When an atomically thin sheet of GeTe (germanium telluride) (P2$_1$2$_1$2$_1$) (2 ML) is calculated with rev-vdW-DF2, the VBM depth below vacuum is 4.9 eV.